- Ta2Mo3 (R-3m): PET-OMat-S (machine-learned potential) elastic constant C44 103.7 GPa, Poisson's ratio (Hill average) 0.330, longitudinal speed of sound in a polycrystal 5.186 km/s, transverse speed of sound in a polycrystal 2.615 km/s, elastic Debye temperature 341.8 K
- Ga2AlPAs2 (I-4m2): PET-OMat-S (machine-learned potential) elastic constant C44 52.07 GPa, Poisson's ratio (Hill average) 0.243, Vickers hardness (empirical estimate) 6.220 GPa, longitudinal speed of sound in a polycrystal 5.354 km/s, transverse speed of sound in a polycrystal 3.120 km/s, elastic Debye temperature 363.9 K
- ScB2 (P6/mmm), on the lattice of YB2: PET-OMAD-S (machine-learned potential) elastic constant C44 89.83 GPa, Poisson's ratio (Hill average) 0.042, longitudinal speed of sound in a polycrystal 8.842 km/s, transverse speed of sound in a polycrystal 6.114 km/s, elastic Debye temperature 869.0 K [experiment: unstrained ScB2 (P6/mmm): Debye temperature 550 K (calorimetric, low temperature, acoustic modes only convention, low-temperature heat capacity)]
- sudburyite (PdSb): PBEsol elastic constant C44 45.01 GPa, Poisson's ratio (Hill average) 0.371, longitudinal speed of sound in a polycrystal 4.230 km/s, transverse speed of sound in a polycrystal 1.916 km/s, elastic Debye temperature 236.4 K